Computed values

Zr2FeNiIr2Al2 (P-4m2)
functional: r²SCAN
resistivity times mean free path along worst axis: 25.3 ×10⁻¹⁶ Ω m²

Ca3MgSc3Se8 (R-3m, No. 166)
functional: r²SCAN
volume: 24.0 Å³ per atom

Cr2CoNi3 (P2/c, No. 13)
functional: r²SCAN
mean Bader basin volume (Cr): 10.3 Å³
mean Bader basin volume (Co): 11.7 Å³
mean Bader basin volume (Ni): 11.9 Å³

ZrTaMo2 (Imm2, No. 44)
functional: r²SCAN
mean Bader charge (Zr): 1.14 e
mean Bader charge (Ta): 0.23 e
mean Bader charge (Mo): -0.68 e